Simulation summary

When ε-hafnium dihydride (I4/mmm, no. 139) is calculated with LDA (VWN), the calculated bandgap energy is 0.00 eV.